Computed values

## Cs16Ag8In7BrCl48 in Imm2, no. 44
HSEsol results
ΔH_f: -1.48 eV/atom

## Sc4Sn2N3 in P-3m1, no. 164
r²SCAN results
ΔH_f: -1.50 eV/atom

## BOBr in Pnma, no. 62
rev-vdW-DF2 results
ΔH_f: -1.55 eV/atom

## Ti4Ni15Sb in P4/m, no. 83
r²SCAN results
average volume per atom: 11.6 Å^3/atom

## Pd2GaAlOs4As4Te6 in P-1, no. 2
r2SCAN+rVV10 results
average volume per atom: 20.2 Å^3/atom

## Li2TlCa4InO8 in P2, no. 3
r2SCAN+rVV10 results
average volume per atom: 12.4 Å^3/atom

## (NH4)2Cd(NH3)2(C2O4)Cl2 in P2/c, no. 13
HSE06 results
computed band gap: 4.84 eV

## AgSbTeO6 in P-31c, no. 163
r²SCAN results
bulk modulus B: 84 GPa

## Y2Te3 in Ia-3, no. 206
r2SCAN+rVV10 results
ΔH_f: -1.63 eV/atom

## CdZn4Be3Se8 in P1, no. 1
HSE06 results
computed band gap: 2.94 eV

## Cd2Pa2O7 in Fd-3m, no. 227
r2SCAN+rVV10 results
density: 7.89 g/cm3
ΔE vs. competing phases: 232 meV atom⁻¹
cohesive energy: 6.07 eV/atom

## BaAl2C2 in P-3m1
r²SCAN results
bulk modulus B: 112 GPa

## Na2ZnSiSe3S in P-4m2, no. 115
r2SCAN+rVV10 results
average volume per atom: 21.5 Å^3/atom

## Pd7PtIn2Al2 in Pmm2, no. 25, (001)-oriented surface
RPBE results
O adsorption energy (RPBE): 1.57 eV
RPBE adsorption energy of CO: -0.87 eV
ΔE(*O) − ΔE(*CO) (GGA-RPBE): 2.45 eV

## PbTi2O6 in C2/m, no. 12
r²SCAN results
total magnetic moment per atom: 0.00 μB/atom

## Pt5InSi in P4/mmm, no. 123
r²SCAN results
density: 16.69 g/cm3
ΔE vs. competing phases: -5 meV atom⁻¹
cohesive energy: 5.67 eV/atom
density of states at the Fermi level: 0.41 per eV per atom